First-principles data

| crystal | symmetry | theory | lightness in the CIE L*a*b* color space | CIELAB red-green coordinate a* | b* | colour coordinate C* (CIELAB) |
|---|---|---|---|---|---|---|
| Ti₂ZnIn | I4/mmm, No. 139 | r²SCAN | 76 | -1 | 1 | 1 |
| Nb₂NiAu | P4/mmm, No. 123 | r²SCAN | 80 | 3 | 4 | 5 |
| RbTh₂Se₆ | Immm, No. 71 | r2SCAN+rVV10 | 61 | 4 | 10 | 10 |
| CaAu₄Al₈Si | I4/mmm, No. 139 | r²SCAN | 67 | 2 | -9 | 9 |
| SrNi₂Ir | Pmmn, No. 59 | r²SCAN | 78 | 1 | 2 | 2 |
| Mg4AuIn2 | I4/mmm | r²SCAN | 90 | 2 | 2 | 3 |
| CaNiRuGe₂ | I4̄m2, No. 119 | r²SCAN | 72 | 5 | 4 | 7 |
| HoPtAs | P6₃/mmc, No. 194 | r²SCAN | 71 | 2 | 2 | 3 |
| Th₂OsI₂ | R3̄m, No. 166 | r2SCAN+rVV10 | 66 | -1 | -4 | 4 |
| Co₂Ni | I4₁/amd, No. 141 | r²SCAN | 82 | 3 | -1 | 3 |
| Co₄Al | I4/m, No. 87 | r²SCAN | 80 | 2 | 1 | 2 |
| La2TiRh3Ge4 | P-4m2 | r²SCAN | 75 | 1 | 6 | 6 |